compound; space group; case; functional; result
Zr3Ta2C5; C2/m; -; r2SCAN; volume per atom 12.2 Å³/atom
orthorhombic TlTbZnTe3; Cmcm; -; r2SCANh; volume per atom 32.7 Å³/atom
monoclinic Ag2CdSnSe3S; Pc; temperature: 300; HSE06; lattice thermal cond. κ_latt ∥ c (T = 300 K, HSE06, Boltzmann eq.) 1.11 W/m·K
orthorhombic AgGaTeSe; I2_12_12_1; temperature: 300; Boltzmann equation in PET-MAD, on a structure that the potential relaxed and DFT didn't; "mean lattice thermal conductivity κL at 300 K (BTE, machine learning potential) 0.80 W/m·K; lattice contribution to the thermal conductivity at 300 K, maximum over all directions (Boltzmann transport, machine-learnt potential) 0.90 W/m·K; lattice thermal conductivity along the least conductive direction at 300 K (BTE, machine-learned potential) 0.74 W/m·K; ratio of largest to smallest principal lattice thermal conductivity at 300 K from the phonon Boltzmann equation with a machine-learnt potential 1.23; directionally averaged lattice thermal conductivity κL of the isotopically pure crystal at 300 K from the phonon BTE with an ML potential 0.80 W/m·K; phonon ⟨Γ/ω⟩ at 300 K (MLIP, BTE) 4.41 %"